Simulation summary

r2SCAN gives a Sn atom occupying a Hf lattice site in monoclinic hafnium oxide (net magnetization 1 μB (q = -1), 0 μB (q = -2)) (remark: one charge is never the lowest (negative U); the host also self-traps holes; such barriers missed their lab check, and real ones can be far lower) a classical capture barrier from the configuration-coordinate curves (hole capture at charge -2) of 1.72 eV and a Marcus capture barrier (hole capture at charge -2) of 1.60 eV.